DFT results

amorphous SiO2 with 4.1 OH per nm², reaction [C2H2N3]* + Ru(tmm)(CO)3 → [C2H2N3]Ru(tmm)(CO)2* + CO (Ru(tmm)(CO)3 = tricarbonyl(trimethylenemethane)ruthenium) at a full inhibitor layer of 1,2,4-triazole (bound by triazole + OH* → C2H2N3* + H2O; 3.4 per nm²), 1.45 nm² cell, gas at 10 Pa
functional: transition-state theory on optB88-vdW//r2SCAN+rVV10
remark: not checked against measurements; one patch of a glass that a learned potential made; the slab has a lower form; with estimated vibrations
log10 of the desorption rate constant of the gaseous product in s⁻¹ at 250 °C: 12.9

β-Si3N4(0001) with 6.0 OH and 6.0 NH per nm², carrying the product of Mo(CO)6 → Mo(CO)5* + CO, reaction Mo(CO)5* + H2 → Mo(CO)5(H2) (which leaves the surface), 1.50 nm² supercell, gas pressure 10 Pa
functional: transition-state theory on HSE06-D3(BJ)//r2SCAN+rVV10
remark: not checked against measurements; the slab has a lower form
log10 of the desorption rate constant of the gaseous product in s⁻¹ at 250 °C: 13.0